Calculated properties

compound & space group & system & theory & remark & result \\
\hline
amorphous oxide with a metal composition of In:Ga:Zn = 10:1:1 & - & O atom (bonded to 4 In at 2.12 to 2.30 Å) (the higher in coupling of 2 such), defect-free quenched configuration #4 & DFT-r2SCAN & such values missed their lab check; a learned potential made the glass; the sign means little, as η is near 1 & quadrupole coupling C_Q of ¹⁷O 2.45 MHz; field-gradient asymmetry η 0.99 \\
CO* on Ru/Si-terminated RuSi(110) (CsCl-type) & - & cell cross-section 0.97 nm^2 & RPBE//rev-vdW-DF2 & not checked against measurements; a forced packing, past saturation & mean adsorption energy per adsorbate (negative if bound) (13.4 per nm²) -0.23 eV; mean adsorption energy per adsorbate (negative if bound) (14.4 per nm²) -0.03 eV \\
the aqueous conversion of [VO(H2O2)(O2)2]⁻ (roughly pentagonal pyramidal, singlet, ligand bound by 4 O and 1 OH, protonated at O and coordinated O) to [VO(HO2)2(O2)]⁻ (square pyramidal, singlet, ligand bound by 4 O, protonated at O ×2) & - & balanced by liquid water; ligand, in any protonation state: peroxide & LC-ωPBE-D3(BJ)/SMD//B3LYP-D4 with no outer waters & not checked against measurements & standard Gibbs energy change at 25 °C 2.3 kJ/mol \\
SiO2 on Si0.75Ge0.25(001) strained to Si & - & Si dangling bond (backed by two Si and one Ge, a centre of the Pb family) near the interface, 0.9 Å into the Si0.75Ge0.25 from interface 1, total charge 0, reaction: Si• + HF → Si-F + H & r²SCAN+rVV10 & one path at one site in one model; the released atom ends up bonded, not free; not checked against measurements & energy of the initial state relative to the neutral dangling bond alone and HF in the gas -0.51 eV; energy of the transition state relative to the neutral dangling bond alone and HF in the gas 0.93 eV; reaction energy from separated reactants to separated products 0.18 eV \\
the gas-phase dissociative ionization e⁻ + TeMeCl → TeCl + CH3⁺ + 2 e⁻ & - & - & PBE0-D3(BJ)//ωB97X-D3(BJ) & not checked against measurements & thermochemical threshold energy at 0 K 12.21 eV \\
an isolated pair of neutral P and Sr atoms & - & lowest electronic state found, head-on collision, by centre-of-mass energy & scalar-relativistic ωB97M-V & not checked against measurements & distance of closest approach (at 1 eV) 2.030 Å; distance of closest approach (at 3 eV) 1.875 Å; distance of closest approach (at 10 eV) 1.613 Å; distance of closest approach (at 30 eV) 1.336 Å; distance of closest approach (at 100 eV) 1.045 Å; distance of closest approach (at 300 eV) 0.767 Å \\
wurtzite GaN with Yb on 25% of the cation sites & - & stress-free, one quasi-random Ga36Yb12N48 cell, uniform polarization reversal through the layered hexagonal structure & r²SCAN+rVV10 & this method missed its lab check; real films switch at far lower fields & intrinsic coercive field from the path's steepest slope (forward) 27.5 MV/cm; intrinsic coercive field from the path's steepest slope (backward) 26.1 MV/cm \\
acid dissociation [CoF$_{3}$(H$_{2}$O)$_{3}$]⁻ ⇌ [CoF$_{3}$(OH)(H$_{2}$O)$_{2}$]²⁻ + H⁺ in aqueous solution & - & - & ωB97M-V/SMD//B3LYP-D4 with 12 explicit outer waters & this method missed its lab check; the method's mean absolute error on like measurements is 1.6 log units & pKa at 25 °C 16.2; standard Gibbs energy of reaction at 25 °C 92.7 kJ/mol \\
the reaction Mo(OH)* + H* → Mo* + H2O* on Si-terminated Mo3Si(110) & - & - & r²SCAN+rVV10//rev-vdW-DF2 & the same calculation in rev-vdW-DF2 missed its lab check; the saddle is only one stage's, and another may be higher; DFT didn't follow the whole path & activation barrier from the separately adsorbed reactants 1.86 eV \\
low-cristobalite SiO$_{2}$(101) with 4.9 single silanol groups per square nanometre & - & reaction O-GaMe2* → O-Ga(CH2)* + CH4 (hydrogen transfer between ligands; following O-H* + GaMe3 → O-GaMe2* + CH4; the grafted Ga is bonded to one O and one OH of the surface), periodic surface cell, 1.63 nm² & ωB97M-V//r²SCAN+rVV10 with a CCSD(T) cluster correction & not checked against measurements; a lower path may exist & activation barrier 4.00 eV \\
isolated system of one neutral cobalt atom and one neutral yttrium atom & - & lowest electronic state found, relative to the separated-atom limit & scalar-relativistic Hartree-Fock & not checked against measurements & interaction energy (0.25 Å apart) 10711.4 eV; interaction energy (0.3 Å apart) 7023.5 eV; interaction energy (0.35 Å apart) 4662.0 eV; interaction energy (0.4 Å apart) 3242.4 eV; interaction energy (0.45 Å apart) 2330.6 eV; interaction energy (0.5 Å apart) 1698.6 eV \\
Al(C2H5)2(acac) adsorbed on Al-terminated RuAl(100) & - & acac: acetylacetonate & r²SCAN+rVV10//rev-vdW-DF2 & the same calculation in rev-vdW-DF2 missed its lab check & adsorption energy (negative if bound) -2.73 eV; formation energy (against Al(s), CH4(g), H2O(g) and H2(g)) 4.41 eV \\
amorphous In-Ga oxide (In:Ga = 2:1) & - & Ga atom (bonded to 4 O; to 5 O without the defect; 3.17 Å from the defect) at an O vacancy (charge +2; the missing O was bonded to 3 In and 1 Ga; nearest metals Ga at 2.1 Å, In at 2.4 Å, In at 2.6 Å, Ga at 3.2 Å and In at 3.3 Å) & LAK on r²SCAN geometries & such values missed their lab check; a learned potential made the glass & quadrupole coupling C_Q of ⁷¹Ga 31.1 MHz \\
amorphous Ga-Zn mixed oxide with a molar Ga-to-Zn ratio of 2:1 & - & Ga atom (neighbours O at 1.79, 1.84 and 1.90 Å; H at 1.64 Å; nearest metal Ga at 3.00 Å; 1.64 Å from the defect) at an O vacancy holding one H (charge +1; as H on metal; the missing O was bonded to 3 Ga; nearest metals Ga at 1.8 Å, Ga at 2.0 Å, Ga at 2.3 Å, Ga at 3.3 Å and Zn at 3.4 Å) & LAK ΔSCF on r²SCAN geometries & not checked against measurements; a learned potential made the glass; without the cell's charged background, about 0.2 eV higher per unit of positive charge & core-level Ga 2p binding-energy shift (relative to its element's mean in the defect-free film) 0.48 eV \\
CCHCHCCHC* dissociation into CCHCHC* and CHC* on N-precovered Rh(111) (4.0 N/nm²) & - & cell cross-section 1.01 nm^2 & optB88-vdW//rev-vdW-DF2 & not checked against measurements; the layer rearranges into a higher form than its reference, and a lower one may exist & reaction energy (each species adsorbed separately) 0.42 eV \\
free-standing β-Ga$_{2}$O$_{3}$ (001) slab (C2/m phase) with 3 cation layers & - & indexed with a = 12.2 Å, b = 3.0 Å, c = 5.8 Å, no adsorbates & LDA on r²SCAN+rVV10 geometries & not checked against measurements; it may have no barrier to the lower form; only metastable & surface energy (mean of both faces) 1.77 J/m2; energy relative to the bulk β (C2/m) phase 686.1 meV per cation; magnitude of the difference between its faces' vacuum levels 0.10 eV \\
the gas-phase dissociative ionization e⁻ + SiH2Br → SiH2 + Br⁺ + 2 e⁻ & - & - & B2GP-PLYP-D3(BJ)//ωB97X-D3(BJ) & not checked against measurements & thermochemical threshold energy at 0 K 14.72 eV \\
iron monoaluminide & Pm$\bar{3}$m & 1/2[1$\bar{1}$1](110) slip & PBEsol on r²SCAN geometries & not checked against measurements & unstable stacking fault energy (relaxed only along the normal) 854 mJ/m²; fault energy after the whole slip (relaxed only along the normal) 254 mJ/m² \\
rhodium in place of an titanium atom in amorphous TiN & - & mean of the per-site values & PBEsol on r²SCAN geometries & not checked against measurements; a learned potential made the glass & substitution energy (against bulk Rh and bulk Ti) 3.10 eV \\
TiO$_{2}$ anatase & - & (001) film strained 50% of the way to the lattice of SrRuO3, space group I41/amd, the ideal anatase cell's axes a ≤ b & PBEsol on r²SCAN+rVV10 geometries & not checked against measurements & mean Born effective charge of Ti along a 6.50 e; mean Born effective charge of Ti along b 6.50 e; mean Born effective charge of Ti along c 5.87 e; mean Born effective charge of O along a -3.25 e; mean Born effective charge of O along b -3.25 e; mean Born effective charge of O along c -2.93 e \\
SiCl3F adsorbed on Ni-terminated δ-Ni2Si(100) (axes b < a < c) & - & - & detailed balance with unit sticking on optB88-vdW//rev-vdW-DF2 & the same calculation in rev-vdW-DF2 missed its lab check on binding energies & log10 of the desorption rate constant in s⁻¹ (200 °C) 7.5; log10 of the desorption rate constant in s⁻¹ (300 °C) 9.1; log10 of the desorption rate constant in s⁻¹ (400 °C) 10.1 \\
beta-silicon nitride & P6$_{3}$/m & Mn interstitial, at the energy minimum of the migration path & DFT-HSE06 & the supercell may bias an open shell's anisotropy; not checked against measurements & lowest principal value of the elastic dipole (positive if it expands the crystal) (charge 0) 0.3 eV; middle principal value of the elastic dipole (positive if it expands the crystal) (charge 0) 0.3 eV; highest principal value of the elastic dipole (positive if it expands the crystal) (charge 0) 11.3 eV \\
amorphous oxide with a metal composition of In:Ga:Zn = 4:2:3 & - & O atom (bonded to 4 In; 3.86 Å from the defect) at interstitial H (charge -1; as a hydroxyl; nearest metals Zn at 2.5 Å, In at 2.5 Å, In at 2.5 Å, In at 2.7 Å and Zn at 2.9 Å) & LAK on r²SCAN geometries & such values missed their lab check; a learned potential made the glass; it may ionize in a larger cell; metals trap two of the electrons, and in HSE06 such forms are almost never as stable as charge +1 & quadrupole coupling C_Q of ¹⁷O -2.65 MHz \\
amorphous HfOF2 & - & reaction Hf(CH3)* + F* + CH4(g) → Hf(CH3)2* + HF(g) at a top Hf atom (originally bonded to 6 F), 1.39 nm² cell & RPBE//r²SCAN+rVV10 & not checked against measurements; one site of one small amorphous model & reaction energy of the ligand's uptake 3.38 eV \\
m-HfO$_{2}$($\bar{1}$11)-supported Ag_2 cluster (bare support) & - & lowest-energy structure found, unreacted with the surface & DFT-PBEsol & the same calculation in r2SCAN+rVV10 missed its lab check & binding energy per atom against isolated adatoms (positive if bound) 0.95 eV; energy to detach one atom as an isolated adatom 1.89 eV; energy per atom relative to the bulk metal 1.38 eV; binding energy per atom against free atoms (positive if bound) 1.71 eV \\
the reaction CH3C(CH3)N* → CH3C(CH2)N* + H* on Mo(111) & - & - & harmonic transition-state theory on optB88-vdW//rev-vdW-DF2 & the same calculation in rev-vdW-DF2 missed its lab check on barriers & log10 of the forward rate constant in s⁻¹ (200 °C) 9.2; log10 of the forward rate constant in s⁻¹ (300 °C) 9.9; log10 of the forward rate constant in s⁻¹ (400 °C) 10.3; log10 of the backward rate constant in s⁻¹ (300 °C, per site at unit coverages) 5.0 \\
the gas-phase dissociation PHCl → PH + Cl & - & - & CCSD(T)//ωB97X-D3(BJ) & not checked against measurements & bond dissociation energy at 0 K 3.22 eV \\
SiI$_{3}$OH adsorbed on the Si-terminated (112) surface of tetragonal WSi$_{2}$ & - & - & rev-vdW-DF2 & this method missed its lab check & adsorption energy (negative if bound) -0.82 eV; formation energy (against H2O(g), SiH4(g), HI(g) and H2(g)) -3.63 eV \\
wurtzite CoO(0001) with 5.7 bridging OH per nm² (a model of native cobalt oxide) & - & reaction pyridine → C5H4N* + H* (by C-H scission), simulation cell cross-section 1.40 nm² & rev-vdW-DF2//r²SCAN+rVV10 & r2SCAN+rVV10 missed its lab check on barriers; a lower path may exist; other bonds change too; this method nearly closes the oxide's gap & transition-state energy (relative to the separated reactants) -0.15 eV \\
molecule of H$_{2}$ occupying an interstice of the amorphous InGaZnO$_{4}$ network & - & E$_{F}$ = E$_{C}$, H$_{2}$ gas reference & HSE06 (relaxed in HSE06) & a learned potential made the glass; not checked against measurements & standard deviation over sites beside voids of the formation energy (charge 0, where H2 stays whole) 0.09 eV \\
isolated system of one neutral potassium atom and one neutral tin atom & - & collision treated classically, repulsive wall only, lowest state found, as a function of relative translational energy & scalar-relativistic CCSD(T) & not checked against measurements & momentum-transfer cross section (at 100 eV) 4.71 Å²; momentum-transfer cross section (at 300 eV) 2.74 Å²; momentum-transfer cross section (at 1000 eV) 1.41 Å²; momentum-transfer cross section (at 3000 eV) 0.693 Å² \\
gaseous MoCpMe(CO) & - & name: carbonyl(cyclopentadienyl)(methyl)molybdenum & ωB97M-V//ωB97X-D3(BJ) & not checked against measurements; a ground state's spin is unsure & vertical ionization energy 7.00 eV; adiabatic ionization energy 6.21 eV; vertical electron affinity 0.99 eV; adiabatic electron affinity 1.18 eV \\